Calculated properties

Q: What does r2SCAN+U shifted to the HSE06 gap give for ThFeF6 [No. 139]?
A: The n⊥c (λ = 589 nm) is 1.45 and the nc(589 nm) is 1.43.

Q: What does r2SCAN shifted to the HSE06 gap give for BaSi2P2 [No. 105]?
A: The n⊥c (λ = 589 nm) is 3.85 and the nc(589 nm) is 3.59.

Task: estimate the r2SCAN shifted to the HSE06 gap result for Cu6La2CaBa3O13 [No. 8].
Answer: refractive index (589 nm, nearly ⊥ ab plane) 2.27, refractive index at 589 nm in a direction 3° from the a axis 2.53 and n (E ∥ b, λ = 589 nm) 2.85

Task: estimate the r2SCAN+rVV10 shifted to the HSE06 gap result for C28H26Cu2N6S4 [P-1].
Answer: refractive index at 589 nm in a direction 37° from the a axis 1.68, index of refraction at 589 nm along a principal axis tilted 48° from b 1.93 and refractive index at 18° from [001] at a wavelength of 589 nm 2.36

Q: What does r2SCAN shifted to the HSE06 gap give for zinc diselenite [No. 15]?
A: The index of refraction at 589 nm for light polarized perpendicular to the ab-plane is 1.85, the n (E ∥ b, λ = 589 nm) is 2.06 and the na(589 nm) is 2.12.

Task: estimate the r2SCAN+rVV10 shifted to the HSE06 gap result for Ba3SiSe5 [No. 62].
Answer: na(589 nm) 2.50, n (E ∥ b, λ = 589 nm) 2.48 and nc(589 nm) 2.45

Task: estimate the r2SCAN+U+rVV10 shifted to the HSE06 gap result for VTiInI6 [No. 5].
Answer: na(589 nm) 2.20, n (E ∥ b, λ = 589 nm) 2.30 and nc(589 nm) 2.34

Q: What does r2SCAN shifted to the HSE06 gap give for Na3HF2 [No. 71]?
A: The na(589 nm) is 1.45, the n (E ∥ b, λ = 589 nm) is 1.43 and the nc(589 nm) is 1.43.

Q: What does r2SCAN+rVV10 shifted to the HSE06 gap give for Bi2CuCs5 [No. 166]?
A: The n⊥c (λ = 589 nm) is 3.39 and the nc(589 nm) is 4.45.

Q: What does r2SCAN+rVV10 shifted to the HSE06 gap give for ordered W0.5Mo0.5TeSe [No. 164]?
A: The n⊥c (λ = 589 nm) is 4.63 and the nc(589 nm) is 3.66.

Q: What does r2SCAN+rVV10 shifted to the HSE06 gap give for KBr7 [No. 63]?
A: The na(589 nm) is 1.90, the n (E ∥ b, λ = 589 nm) is 2.90 and the nc(589 nm) is 2.30.

Q: What does r2SCAN+rVV10 shifted to the HSE06 gap give for PdPTe [No. 60]?
A: The na(589 nm) is 3.58, the n (E ∥ b, λ = 589 nm) is 5.75 and the nc(589 nm) is 5.24.

Q: What does r2SCAN+rVV10 shifted to the HSE06 gap give for HfBaSe3 [No. 2]?
A: The na(589 nm) is 1.73, the index of refraction at 589 nm along a principal axis tilted 59° from b is 2.81 and the refractive index at 30° from [001] at a wavelength of 589 nm is 2.83.

Q: What does r2SCAN shifted to the HSE06 gap give for RbH3P2O6 [P-1]?
A: The refractive index at 30° from [001] at a wavelength of 589 nm is 1.55, the index of refraction at 589 nm along a principal axis tilted 41° from b is 1.58 and the refractive index at 589 nm in a direction 17° from the a axis is 1.59.

Q: What does r2SCAN+U shifted to the HSE06 gap give for Li2MnVP2O8 [No. 11]?
A: The n (E ∥ b, λ = 589 nm) is 1.70, the refractive index at 19° from [001] at a wavelength of 589 nm is 1.71 and the refractive index at 589 nm in a direction 19° from the a axis is 1.72.

Q: What does r2SCAN+rVV10 shifted to the HSE06 gap give for K2GeI2Cl2 [I4/mmm]?
A: The n⊥c (λ = 589 nm) is 2.72 and the nc(589 nm) is 2.32.

Task: estimate the r2SCAN+rVV10 shifted to the HSE06 gap result for AuHgBr4 [No. 15].
Answer: refractive index at 5° from [001] at a wavelength of 589 nm 2.09, n(589 nm) nearly ⊥ bc 2.15 and index of refraction at 589 nm along a principal axis tilted 10° from b 2.56

Q: What does r2SCAN+U shifted to the HSE06 gap give for Cs2Mn(SO4)2·6H2O [No. 14]?
A: The refractive index at 589 nm in a direction 31° from the a axis is 1.52, the n (E ∥ b, λ = 589 nm) is 1.53 and the refractive index at 14° from [001] at a wavelength of 589 nm is 1.53.
In experiments on it, the refractive index is 1.4966 (Tutton salt, single crystal, at 589.3 nm, middle principal value, 298 K, prism method).

Q: What does r2SCAN+rVV10 shifted to the HSE06 gap give for NpRb2SbTe4 [No. 10]?
A: The refractive index (589 nm, nearly ⊥ ab plane) is 3.03, the refractive index at 589 nm in a direction 5° from the a axis is 3.68 and the n (E ∥ b, λ = 589 nm) is 3.72.

Task: estimate the r2SCAN+U+rVV10 shifted to the HSE06 gap result for AgFe2Br8 [C2/m].
Answer: refractive index at 589 nm in a direction 25° from the a axis 1.68, refractive index at 18° from [001] at a wavelength of 589 nm 1.92 and n (E ∥ b, λ = 589 nm) 2.04

Q: What does r2SCAN shifted to the HSE06 gap give for TmEr2Na3O6 [No. 12]?
A: The index of refraction at 589 nm for light polarized perpendicular to the ab-plane is 1.76, the n (E ∥ b, λ = 589 nm) is 1.86 and the na(589 nm) is 1.86.

Q: What does r2SCAN shifted to the HSE06 gap give for NpNa2N3 [No. 12]?
A: The refractive index (589 nm, nearly ⊥ ab plane) is 2.46, the refractive index at 589 nm in a direction 9° from the a axis is 3.42 and the n (E ∥ b, λ = 589 nm) is 3.68.

Task: estimate the r2SCAN shifted to the HSE06 gap result for Ag2P2O7 [No. 15].
Answer: refractive index at 589 nm in a direction 36° from the a axis 2.75, n (E ∥ b, λ = 589 nm) 3.38 and refractive index at 43° from [001] at a wavelength of 589 nm 4.47

Q: What does r2SCAN shifted to the HSE06 gap give for Eu2Be2GeO7 [P-421m]?
A: The n⊥c (λ = 589 nm) is 1.96 and the nc(589 nm) is 1.89.

Task: estimate the r2SCAN+rVV10 shifted to the HSE06 gap result for C18H20N2NiO4 [No. 2].
Answer: index of refraction at 589 nm along a principal axis tilted 26° from b 1.57, refractive index at 14° from [001] at a wavelength of 589 nm 1.94 and refractive index at 589 nm in a direction 37° from the a axis 2.20

Task: estimate the r2SCAN+rVV10 shifted to the HSE06 gap result for HfCe3Rb3S8 [No. 166].
Answer: n⊥c (λ = 589 nm) 2.14 and nc(589 nm) 1.98

Task: estimate the r2SCAN shifted to the HSE06 gap+SOC result for PbTl2Br2F2 [No. 139].
Answer: n⊥c (λ = 589 nm) 2.21 and nc(589 nm) 2.49

Task: estimate the r2SCAN shifted to the HSE06 gap result for SnHfCa2O6 [No. 14].
Answer: refractive index (589 nm, nearly ⊥ ab plane) 1.94, n (E ∥ b, λ = 589 nm) 1.96 and refractive index at 589 nm in a direction 10° from the a axis 1.96

Q: What does r2SCAN+rVV10 shifted to the HSE06 gap give for C2H14B2N2 [No. 14]?
A: The refractive index at 589 nm in a direction 23° from the a axis is 1.54, the n (E ∥ b, λ = 589 nm) is 1.55 and the refractive index at 29° from [001] at a wavelength of 589 nm is 1.56.

Q: What does r2SCAN+U shifted to the HSE06 gap give for NaNiCO7S [No. 4]?
A: The n (E ∥ b, λ = 589 nm) is 1.57, the refractive index at 589 nm in a direction 9° from the a axis is 1.86 and the refractive index (589 nm, nearly ⊥ ab plane) is 2.50.

Task: estimate the r2SCAN shifted to the HSE06 gap result for ordered MgW0.5Mo0.5N2 [No. 187].
Answer: n⊥c (λ = 589 nm) 3.83 and nc(589 nm) 2.76

Task: estimate the r2SCAN shifted to the HSE06 gap result for copper(I) sulfide [No. 96].
Answer: n⊥c (λ = 589 nm) 3.81 and nc(589 nm) 3.80